- gaseous Ru(NH2)(hfac)(CO)2, name: amidodicarbonyl(hexafluoroacetylacetonato)ruthenium: binary-encounter-Bethe (BEB) theory on G0W0 levels//ωB97X-D3(BJ) (remark: not checked against measurements) Maxwellian electron-impact ionization rate coefficient at T$_e$ = 2 eV 5.6e-16 m³/s, Maxwellian electron-impact ionization rate coefficient at T$_e$ = 3 eV 4.4e-15 m³/s, Maxwellian electron-impact ionization rate coefficient at T$_e$ = 5 eV 3e-14 m³/s, Maxwellian electron-impact ionization rate coefficient at T$_e$ = 10 eV 1.7e-13 m³/s
- gaseous SbF, name: antimony monofluoride: binary-encounter-Bethe (BEB) theory on G0W0 levels//ωB97X-D3(BJ) (remark: not checked against measurements) Maxwellian electron-impact ionization rate coefficient at T$_e$ = 2 eV 3.5e-16 m³/s, Maxwellian electron-impact ionization rate coefficient at T$_e$ = 3 eV 2.1e-15 m³/s, Maxwellian electron-impact ionization rate coefficient at T$_e$ = 5 eV 1.1e-14 m³/s, Maxwellian electron-impact ionization rate coefficient at T$_e$ = 10 eV 4.7e-14 m³/s
- gaseous NiO, name: nickel monoxide: binary-encounter-Bethe (BEB) theory on G0W0 levels//ωB97X-D3(BJ) (remark: not checked against measurements) Maxwellian electron-impact ionization rate coefficient at T$_e$ = 2 eV 2e-16 m³/s, Maxwellian electron-impact ionization rate coefficient at T$_e$ = 3 eV 1.5e-15 m³/s, Maxwellian electron-impact ionization rate coefficient at T$_e$ = 5 eV 8.4e-15 m³/s, Maxwellian electron-impact ionization rate coefficient at T$_e$ = 10 eV 3.9e-14 m³/s
- gaseous TeMe(OtBu), name: (tert-butoxo)(methyl)tellurium: binary-encounter-Bethe (BEB) theory on Hartree-Fock orbitals with an ωB97M-V threshold (remark: not checked against measurements) Maxwellian electron-impact ionization rate coefficient at T$_e$ = 2 eV 9.3e-16 m³/s, Maxwellian electron-impact ionization rate coefficient at T$_e$ = 3 eV 5.5e-15 m³/s, Maxwellian electron-impact ionization rate coefficient at T$_e$ = 5 eV 3e-14 m³/s, Maxwellian electron-impact ionization rate coefficient at T$_e$ = 10 eV 1.4e-13 m³/s
- gaseous AlBrI2, name: bromodiiodoaluminium: binary-encounter-Bethe (BEB) theory on G0W0 levels//ωB97X-D3(BJ) (remark: not checked against measurements) Maxwellian electron-impact ionization rate coefficient at T$_e$ = 2 eV 7.3e-16 m³/s, Maxwellian electron-impact ionization rate coefficient at T$_e$ = 3 eV 5.8e-15 m³/s, Maxwellian electron-impact ionization rate coefficient at T$_e$ = 5 eV 3.5e-14 m³/s, Maxwellian electron-impact ionization rate coefficient at T$_e$ = 10 eV 1.6e-13 m³/s
- gaseous GaMe2Cl, name: chlorodimethylgallium: binary-encounter-Bethe (BEB) theory on G0W0 levels//ωB97X-D3(BJ) (remark: not checked against measurements) Maxwellian electron-impact ionization rate coefficient at T$_e$ = 2 eV 2.7e-16 m³/s, Maxwellian electron-impact ionization rate coefficient at T$_e$ = 3 eV 2.5e-15 m³/s, Maxwellian electron-impact ionization rate coefficient at T$_e$ = 5 eV 1.7e-14 m³/s, Maxwellian electron-impact ionization rate coefficient at T$_e$ = 10 eV 9.1e-14 m³/s
- gaseous GeMe3(OSiMe3), name: trimethyl(trimethylsiloxy)germane: binary-encounter-Bethe (BEB) theory on G0W0 levels//ωB97X-D3(BJ) (remark: not checked against measurements) Maxwellian electron-impact ionization rate coefficient at T$_e$ = 2 eV 5.3e-16 m³/s, Maxwellian electron-impact ionization rate coefficient at T$_e$ = 3 eV 4.9e-15 m³/s, Maxwellian electron-impact ionization rate coefficient at T$_e$ = 5 eV 3.5e-14 m³/s, Maxwellian electron-impact ionization rate coefficient at T$_e$ = 10 eV 1.9e-13 m³/s
- gaseous NbCl4(OSiMe3), name: tetrachloro(trimethylsiloxo)niobium: binary-encounter-Bethe (BEB) theory on Hartree-Fock orbitals with an ωB97M-V threshold (remark: not checked against measurements) Maxwellian electron-impact ionization rate coefficient at T$_e$ = 2 eV 3.4e-16 m³/s, Maxwellian electron-impact ionization rate coefficient at T$_e$ = 3 eV 3.7e-15 m³/s, Maxwellian electron-impact ionization rate coefficient at T$_e$ = 5 eV 3e-14 m³/s, Maxwellian electron-impact ionization rate coefficient at T$_e$ = 10 eV 1.8e-13 m³/s
- gaseous Mo(CO)3(CNMe), name: tricarbonyl(methyl isocyanide)molybdenum: binary-encounter-Bethe (BEB) theory on G0W0 levels//ωB97X-D3(BJ) (remark: not checked against measurements) Maxwellian electron-impact ionization rate coefficient at T$_e$ = 2 eV 1.7e-15 m³/s, Maxwellian electron-impact ionization rate coefficient at T$_e$ = 3 eV 8.8e-15 m³/s, Maxwellian electron-impact ionization rate coefficient at T$_e$ = 5 eV 4.1e-14 m³/s, Maxwellian electron-impact ionization rate coefficient at T$_e$ = 10 eV 1.8e-13 m³/s
- gaseous ZnCl(NEtMe), name: chloro(ethylmethylamido)zinc: binary-encounter-Bethe (BEB) theory on G0W0 levels//ωB97X-D3(BJ) (remark: not checked against measurements) Maxwellian electron-impact ionization rate coefficient at T$_e$ = 2 eV 4.9e-16 m³/s, Maxwellian electron-impact ionization rate coefficient at T$_e$ = 3 eV 3.6e-15 m³/s, Maxwellian electron-impact ionization rate coefficient at T$_e$ = 5 eV 2.3e-14 m³/s, Maxwellian electron-impact ionization rate coefficient at T$_e$ = 10 eV 1.2e-13 m³/s
- gaseous SnH2(NMe2)2, name: bis(dimethylamido)dihydridotin: binary-encounter-Bethe (BEB) theory on G0W0 levels//ωB97X-D3(BJ) (remark: not checked against measurements) Maxwellian electron-impact ionization rate coefficient at T$_e$ = 2 eV 8.5e-16 m³/s, Maxwellian electron-impact ionization rate coefficient at T$_e$ = 3 eV 5.7e-15 m³/s, Maxwellian electron-impact ionization rate coefficient at T$_e$ = 5 eV 3.3e-14 m³/s, Maxwellian electron-impact ionization rate coefficient at T$_e$ = 10 eV 1.6e-13 m³/s
- gaseous SnCl4(OH2), name: aquatetrachlorotin: binary-encounter-Bethe (BEB) theory on G0W0 levels//ωB97X-D3(BJ) (remark: not checked against measurements) Maxwellian electron-impact ionization rate coefficient at T$_e$ = 2 eV 3.1e-16 m³/s, Maxwellian electron-impact ionization rate coefficient at T$_e$ = 3 eV 3.2e-15 m³/s, Maxwellian electron-impact ionization rate coefficient at T$_e$ = 5 eV 2.4e-14 m³/s, Maxwellian electron-impact ionization rate coefficient at T$_e$ = 10 eV 1.3e-13 m³/s